Calculated properties

| compound | symmetry | system | method | remark | result |
|---|---|---|---|---|---|
| monoclinic HfO2(010) between Mo(110) electrodes | - | added Al atom (bonded to 1 O at 1.93 Å and 8 Mo at 2.71 to 3.14 Å; in the electrode's outer plane) at Al on Mo's site (in the electrode's outer plane) in a stack | PBEsol ΔSCF on r2SCAN geometries | atoms' shifts narrowly missed their lab check; one small model of the interface; the oxide's binding energies are probably too high | core-level Al 2p binding energy (from the Fermi level, calibrated to one measured line) 73.17 eV |
| elementary step SiH3CH3* → CH3* + SiH3* over the Si termination of NbSi2(10-12) in the presence of preadsorbed bromine (6.5 atoms/nm²) | - | A = 1.53 nm² | rev-vdW-DF2 | the surface itself rearranges; the layer rearranges into a higher form than its reference, and a lower one may exist | C-Si distance in the transition state (breaking bond) 2.11 Å; magnitude of the transition state's imaginary frequency (rigid slab) 222 cm-1; net Bader charge on the adsorbate in the transition state -0.50 e; zero-point correction to the forward barrier -0.08 eV |
| CuAl2 | I4/mcm | vacancy-mediated cobalt diffusion, from substitutional Co on the Al sublattice plus an Al vacancy, the most stable pair having Co on an Cu site | r²SCAN | not checked against measurements; the host rearranges differently round the pair and the lone vacancy | solute-vacancy binding energy (positive if they attract) 0.31 eV |
| bare Cu(111) surface | - | reaction SiCl4 → SiCl3* + Cl* (dissociative adsorption), surface supercell of 0.88 nm² | r2SCAN+rVV10 | - | Si-Cl distance at the transition state (a bond that the reaction breaks) 2.12 Å; lower bound on the transition state's imaginary frequency 149 cm-1 |
| cyclo[CH2CH2CHCHCH] on the Al-terminated (110) surface of D0₂₃ ZrAl3 | - | - | rev-vdW-DF2 | - | net Bader charge on the adsorbate -0.84 e; work function change on adsorption (one adsorbate per 1.47 nm²) -0.32 eV; highest harmonic wavenumber of the adsorbate 3072 cm-1 |
| reaction W((CH3)3CN)2(N(CH3)2)2(g) + 4 N2H4(g) → W(s) + 12 HCN(g) + 17 H2(g) | - | - | ωB97M-V with measured sublimation enthalpies | this method missed its lab check | reaction enthalpy at 298 K 15.55 eV |
| MoOF4* → MoOF3* + F* on Mo(110) already carrying 3.6 × 10¹⁴ C2H5/cm² | - | A = 1.12 nm² | rev-vdW-DF2 | the barrier may be too high, as the path starts above the reactants' lowest state | Mo-F distance in the transition state (breaking bond) 2.42 Å; magnitude of the transition state's imaginary frequency (rigid slab) 149 cm-1; net Bader charge on the adsorbate in the transition state -2.19 e; zero-point correction to the forward barrier -0.03 eV |
| 4H-SiC | P63mc | Ga on Si's site next to P on C's site, 4H polytype, charge 0, on the C site with 4 Si at 1.89 Å and the Si site with 4 C at 1.89 to 1.90 Å, atom: C with 3 Si at 1.84 to 1.85 Å and 1 Ga at 1.97 Å, 2.0 Å from the defect | HSE06 ΔSCF on r2SCAN geometries | such values missed their lab check | core-level C 1s binding-energy shift (relative to the same site in the perfect crystal) -0.51 eV; core-level C 1s binding-energy shift (relative to the mean over C's sites in the perfect crystal) -0.48 eV |
| amorphous In-Zn oxide (In:Zn = 5:1) | - | Zn atom (bonded to 4 O; to 5 O without the defect; 2.55 Å from the defect) at interstitial H (charge -1; as a hydroxyl; nearest metals Zn at 2.5 Å, In at 2.7 Å, In at 2.9 Å, In at 2.9 Å and In at 3.1 Å) | r²SCAN | not checked against measurements; a learned potential made the glass; it may ionize in a larger cell; metals trap two of the electrons, and in HSE06 such forms are almost never as stable as charge +1; includes a lasting rearrangement of the glass; without the cell's charged background, about 0.2 eV higher per unit of positive charge; with the core hole its sign may differ | initial-state Zn 1s binding-energy shift (relative to its element's mean in the defect-free film) 0.50 eV; initial-state Zn 1s binding-energy shift (relative to the same atom without the defect) 0.20 eV |
| zinc-blende Si0.5Ge0.5 | F-43m | iron dopant on a silicon site (Fe_Si), an ordered alloy, charge -1, spin 5/2, about Td symmetry, nucleus: Si with 4 Ge at 2.39 to 2.40 Å, 3.93 Å from the atom with the most spin, mean of 12 alike | HSE06 | the ground state is unsure | net spin on the atom (in its Voronoi cell) 0.028 electrons; net s spin on the atom (in its PAW sphere) 0.002 electrons; net p spin on the atom (in its PAW sphere) 0.008 electrons; net d spin on the atom (in its PAW sphere) 0.002 electrons |
| F-43m SiGe containing 3.7×10²⁰ cm⁻³ of Mn_Si defects (1.56% of Si sites) | - | ordered alloy, periodic dopants in charge state q = 0, undoped lattice parameters from r2SCAN, w/o SOC | LAK on r2SCAN geometries | not checked against measurements; the valence band edge is ill-defined | mean energy of the minority-spin Mn d level in the conduction band (above the valence band edge) 1.82 eV; bottom of the minority-spin Mn d level in the conduction band (above the valence band edge) 1.36 eV; top of the minority-spin Mn d level in the conduction band (above the valence band edge) 2.23 eV; filling of the minority-spin Mn d level in the conduction band 0.0 %; share on Mn of the minority-spin Mn d level in the conduction band 44 % |
| surface step CpAlH2(a) → CpAlH(a) + H(a) on an IrAl(110) slab terminated by both Al and Ir | - | - | harmonic transition-state theory on r2SCAN+rVV10//rev-vdW-DF2 | the same calculation in rev-vdW-DF2 missed its lab check on barriers; an adsorbate's ring lies on the surface, and has nearly left its metal; the saddle has no imaginary mode on a rigid slab | log10 of the backward rate constant in s⁻¹ (300 °C, per site at unit coverages) 10.7 |
| wet-etch step in which aqueous H2O2 breaks the Ga-O bond of the Ga2O3 cluster model GaCl2(H2O)-OGa(OH)2(H2O) while keeping its own O-O bond | - | 3 additional explicit water molecules, 1 M etchant, pathway in which the metal first binds the incoming group | PBE0-D3(BJ)/SMD//B3LYP-D4 | this method missed its lab check; includes the metal's uptake of water; the metal may hold too few waters; forms with a further bridge, which can be much lower, were left out | Gibbs energy of the reactant complex relative to the separated reactants (25 °C) -11.3 kJ/mol; Gibbs energy of the first transition state relative to the separated reactants (Ga-O forms and H transfer, 25 °C) 28.9 kJ/mol; Gibbs energy of the intermediate relative to the separated reactants (with the bond whole and a new group other than water on the metal, 25 °C) -9.4 kJ/mol; Gibbs energy of the second transition state relative to the separated reactants (Ga-O breaks, 25 °C) 36.5 kJ/mol; Gibbs energy of the product complex relative to the separated reactants (25 °C) 11.6 kJ/mol |
| (101)-oriented alpha-cristobalite SiO2 with a silanol number of 4.9 OH/nm2 (all single silanols) | - | reaction OH* + EtOH → OEt* + H2O (surface group's replacement), simulation cell of area 1.63 nm² | RPBE//r2SCAN+rVV10 | not checked against measurements | adsorption energy before reaction (negative if bound) -0.37 eV; reaction energy (from the separated reactants to the separated products) 0.14 eV; reaction energy (from the separated reactants to the separated products, at the best site found) 0.06 eV; reaction energy (from the separated reactants to the adsorbed products, before desorption) -0.23 eV; desorption energy of the gaseous product 0.37 eV |
| Y/Mo co-doped tetragonal HfO2 (P42/nmc) with 12.5% Y and 6.25% Mo on the cation sites | - | stress-free, Hf26Y4Mo2O64 SQS supercell, one configuration | r2SCAN+rVV10 | the tetragonal cell is distorted, and is tetragonal only on average | effective coordination number of O 3.2; mean bond length of O 2.119 Å |
| gaseous OsO2F | - | name: fluorodioxoosmium | G0W0@ωB97X-D3(BJ)//ωB97X-D3(BJ) | not checked against measurements | binding energy of occupied level 7 (counted from the highest, with levels of like energy grouped) 14.5 eV; binding energy of occupied level 8 (counted from the highest, with levels of like energy grouped) 15.2 eV; binding energy of occupied level 9 (counted from the highest, with levels of like energy grouped) 15.5 eV; binding energy of occupied level 10 (counted from the highest, with levels of like energy grouped) 15.9 eV; binding energy of occupied level 11 (counted from the highest, with levels of like energy grouped) 15.9 eV; binding energy of occupied level 12 (counted from the highest, with levels of like energy grouped) 16.5 eV |
| vapor-phase ligand metathesis of PtH2F4 with BH3 giving PtH3F3 and BH2F | - | - | ωB97X-D3(BJ) | - | B-F distance (new bond in the second product) 1.32 Å; B-F Mayer bond order (new bond in the second product) 1.21; Hirshfeld charge on the B in the second product 0.26 e |
| Co(CH2CHCH2)(CO)3* → Co(CH2CHCH)(CO)3* + H* on Si-terminated CoSi2(111) with 8.1 H nm⁻² preadsorbed | - | A = 1.49 nm² | rev-vdW-DF2 | the layer has a lower arrangement that the search missed; the barrier may be far too high, as the path may not begin at the reactant's lowest pose | C-H distance in the transition state (breaking bond) 1.57 Å; magnitude of the transition state's imaginary frequency (rigid slab) 777 cm-1; net Bader charge on the adsorbate in the transition state -1.15 e; zero-point correction to the forward barrier -0.13 eV |
| EtOH adsorbed on Ge(100)-(2×1), with one SH and one H on each dimer, and every SH on the same side of the row | - | adsorbed as the whole molecule, 0.78 per square nanometre | r2SCAN+rVV10 | - | net Bader charge on the adsorbate -0.01 e; vacuum level shift on adsorption -0.31 eV |
| ZrO2:(Ge,Ce) in the polar Pca2₁ phase, on 6.25% and 6.25% of cation sites respectively | - | stress-free, Zr28Ge2Ce2O64 SQS supercell, one configuration | r2SCAN+rVV10 | not checked against measurements; uncertain, as one strain is very soft | Hill bulk modulus 184 GPa; Hill shear modulus 76 GPa |
| hexagonal GeO2 | - | Cl_i diffusion, path: the lowest for long-range travel along one line, charge +1 | PBEsol | not checked against measurements | migration barrier 0.97 eV; migration volume (positive if pressure raises the barrier) 9.6 Å³; slope of the migration barrier with tensile biaxial strain in the (001) plane -40 meV/%; slope of the migration barrier with tensile strain under uniaxial stress along [100] (minimum over orientations) -47 meV/%; slope of the migration barrier with tensile strain under uniaxial stress along [100] (maximum over orientations) 9 meV/% |
| amorphous In-Ga oxide (In:Ga = 2:1) | - | O atom (bonded to 2 In and 1 Ga; 2.99 Å from the defect) at an O vacancy (charge +2; the missing O was bonded to 4 In; nearest metals In at 2.3 Å, In at 2.4 Å, In at 2.5 Å, In at 2.8 Å and In at 3.0 Å) | HSE06 on r2SCAN geometries | such values missed their lab check; a learned potential made the glass | quadrupole coupling C_Q of ¹⁷O 5.33 MHz |
| 2H-MoTe2 | - | potassium interstitial defect (K_i) | DD-RSH-CAM | - | distance from the K atom to its nearest neighbour, Te (charge +1) 2.97 Å; distance from the K atom to its nearest neighbour, Te (charge 0) 2.96 Å |
| gaseous SH(NEtMe) | - | name: (ethylmethylamido)hydridosulfur | binary-encounter-Bethe (BEB) theory on G0W0 levels//ωB97X-D3(BJ) | not checked against measurements | total electron-impact ionization cross section at 10 eV 0.203 Å²; total electron-impact ionization cross section at 12 eV 0.838 Å²; total electron-impact ionization cross section at 15 eV 2.39 Å²; total electron-impact ionization cross section at 20 eV 5.82 Å²; total electron-impact ionization cross section at 30 eV 10.8 Å²; total electron-impact ionization cross section at 50 eV 14.8 Å² |